HfTiMoCu (P4mm), (110) surface, 4.6 Å film
functional: r2SCAN+SOC
density of states within about 0.2 eV of the Fermi level: 0.979 states/eV per atom

Hf2Zr2C3 (P-1, no. 2)
functional: DFT (PBEsol)
remark: doubtful: it relaxed to a cell whose proportions differ from the given one's by over 8%
density of states within about 0.2 eV of the Fermi level: 0.338 states/eV per atom
shear modulus (Hill average): 135.8 GPa
Young's modulus (Hill average): 328.1 GPa
Poisson's ratio (Hill average): 0.208
longitudinal speed of sound in a polycrystal: 6.199 km/s
transverse speed of sound in a polycrystal: 3.765 km/s

Cu2P (Fm-3m, no. 225), (111) slab, 6.2 Å slab
functional: hybrid DFT (HSE06)
density of states within about 0.2 eV of the Fermi level: 0.646 states/eV per atom

PrCoGe3 (I4mm, no. 107)
functional: DFT (r2SCAN)
density of states within about 0.2 eV of the Fermi level: 0.745 states/eV per atom
spin polarisation near the Fermi level: 56.54 %
largest spin moment on one atom: 1.955 μB

FePtNi (C2, no. 5), (100) slab, 8.5 Å slab
functional: HSE03
density of states within about 0.2 eV of the Fermi level: 0.368 states/eV per atom
spin polarisation near the Fermi level: -32.28 %
largest spin moment on one atom: 3.544 μB

Fe4Ir (I4/m, no. 87), (110) slab, 4.6 Å slab
functional: hybrid DFT (HSE06)
density of states within about 0.2 eV of the Fermi level: 0.353 states/eV per atom
spin polarisation near the Fermi level: -21.78 %
largest spin moment on one atom: 3.407 μB

Nb2Ni (I4/mcm), (101) surface, 11.4 Å film
functional: hybrid DFT (HSE06)
density of states within about 0.2 eV of the Fermi level: 0.777 states/eV per atom

A15 Fe, (001) slab, 7.2 Å slab
functional: DFT (r2SCAN)
density of states within about 0.2 eV of the Fermi level: 0.727 states/eV per atom
spin polarisation near the Fermi level: -67.80 %
largest spin moment on one atom: 3.094 μB

Rb3O4F (I4/mmm, no. 139), (100) slab, 10.1 Å slab
functional: HSE12s
density of states within about 0.2 eV of the Fermi level: 0.709 states/eV per atom

Rh5Cu (C2/m), (010) surface, 7.5 Å film
functional: BEEF-vdW
density of states within about 0.2 eV of the Fermi level: 1.798 states/eV per atom

Mn2Rh6B (Fm-3m, no. 225), (111) slab, 17.9 Å slab
functional: hybrid DFT (HSE06)
density of states within about 0.2 eV of the Fermi level: 0.470 states/eV per atom
spin polarisation near the Fermi level: -1.57 %
largest spin moment on one atom: 4.544 μB

IrCoCuAl (F-43m), (110) surface, 6.2 Å film
functional: HSE03
density of states within about 0.2 eV of the Fermi level: 0.318 states/eV per atom
spin polarisation near the Fermi level: -8.95 %
largest spin moment on one atom: 1.933 μB

LaRhGeO (P4/nmm), (101) surface, 11.1 Å film
functional: DFT (r2SCAN)
density of states within about 0.2 eV of the Fermi level: 0.195 states/eV per atom

LaAuZnAs2 (P3m1, no. 156)
functional: rev-vdW-DF2
density of states within about 0.2 eV of the Fermi level: 0.069 states/eV per atom

IrCu, (100) surface slab, approximately 11 Å thick, {111} in cubic notation
functional: HISS
density of states within about 0.2 eV of the Fermi level: 0.703 states/eV per atom

Zr2Ti2BiSb (I4mm, no. 107), (100) slab, 7.9 Å slab
functional: HLE17
density of states within about 0.2 eV of the Fermi level: 1.305 states/eV per atom

TiNbWAl (P4mm, no. 99), (110) slab, 11.5 Å slab
functional: DFT (PBEsol)
density of states within about 0.2 eV of the Fermi level: 0.775 states/eV per atom

Nb2B3 (Cmcm), (001) surface, 4.7 Å film
functional: r2SCAN+SOC
remark: doubtful
density of states within about 0.2 eV of the Fermi level: 0.405 states/eV per atom

ordered Ba0.5Sr0.5Al (Cmcm, no. 63)
functional: WC
density of states within about 0.2 eV of the Fermi level: 0.669 states/eV per atom

Heusler MnCu2In
functional: DFT (LDA)
density of states within about 0.2 eV of the Fermi level: 0.369 states/eV per atom
mean Fermi velocity: 7.227 10⁵ m/s
spin polarisation near the Fermi level: -8.61 %
largest spin moment on one atom: 3.448 μB

Cu2PS4 (I-42m, no. 121), (101) slab, 13.8 Å slab
functional: PBEsol+D3(BJ)
density of states within about 0.2 eV of the Fermi level: 0.886 states/eV per atom

Ti2VMo2, (0001) film, about 14 Å thick (on the ordered crystal's own axes), with Hf for the outermost Ti
functional: rMS-RPBEl
density of states within about 0.2 eV of the Fermi level: 1.095 states/eV per atom

La2Ag2O5 (C2/m, no. 12), (100) slab, 12.3 Å slab
functional: hybrid DFT (HSE06)
density of states within about 0.2 eV of the Fermi level: 0.201 states/eV per atom

YSc4Pd5 (P4/mmm, no. 123), (110) slab, 4.7 Å slab
functional: HISS
density of states within about 0.2 eV of the Fermi level: 0.582 states/eV per atom

Ba2Al (P-62m)
functional: DFT (LDA)
density of states within about 0.2 eV of the Fermi level: 1.242 states/eV per atom

Au2Ag3In2 (C2/m)
functional: WC
density of states within about 0.2 eV of the Fermi level: 0.281 states/eV per atom

RuIrCuAl (P4mm, no. 99), (110) slab, 4.0 Å slab
functional: vdW-DF3-opt1
density of states within about 0.2 eV of the Fermi level: 1.234 states/eV per atom

La2Cu3Ga6 (P-62m), (10-10) surface, 19.7 Å film
functional: r2SCAN+SOC
density of states within about 0.2 eV of the Fermi level: 0.562 states/eV per atom

In4GeS3 (I4/mmm, no. 139), (100) slab, 13.9 Å slab
functional: BEEF-vdW
density of states within about 0.2 eV of the Fermi level: 0.257 states/eV per atom

Y3Si (Pnma, no. 62), (010) slab, 13.6 Å slab
functional: DFT (r2SCAN)
density of states within about 0.2 eV of the Fermi level: 1.078 states/eV per atom

TiAl (I41/amd, no. 141)
functional: MS-B86bl
density of states within about 0.2 eV of the Fermi level: 0.505 states/eV per atom
mean Fermi velocity: 2.971 10⁵ m/s

MAX-phase V2CGe
functional: r2SCAN+D3(BJ)-ATM
density of states within about 0.2 eV of the Fermi level: 0.598 states/eV per atom